First-principles data

Q: What does DD-PBE0 on HSE06 geometries give for the V_Si–P_Ge pair in zinc-blende Si₀.₅Ge₀.₅ (F4̄3m, no. 216) (an ordered alloy, charge 0, spin 1/2, about Cs symmetry, nucleus: Si with 4 Ge at 2.39 to 2.43 Å, 5.91 Å from the atom with the most spin, mean of 2 alike) (remark: the isotropic part lacks core polarization)?
A: The isotropic ²⁹Si hyperfine coupling a is -17.5 MHz and the axial ²⁹Si hyperfine coupling b (A∥ = a + 2b) is -4.16 MHz.

Task: estimate the HISS result for the Oᵢ–Se_Si pair in Si (overall spin moment 0 μB when the defect charge is +2, 1 μB when it is +1).
Answer: mass-weighted displacement ΔQ between the charge states (+2/+1) 2.06 amu^½ Å and largest displacement of an atom between the charge states (+2/+1) 0.23 Å